Computed values

BaAu2O2 (I41/amd), (001) surface; r²SCAN+rVV10; surface formation energy: 0.9 J/m2
Al2Rh3Ti (No. 67); r2SCAN meta-GGA; density: 8.25 g/cm^3; energy above the convex hull of competing phases: 13 meV/atom; energy of cohesion: 5.79 eV atom⁻¹; N(EF): 0.36 per eV per atom